NbTa (space group Cmmm) by r2SCAN -> volume per atom 18.0 Å³ per atom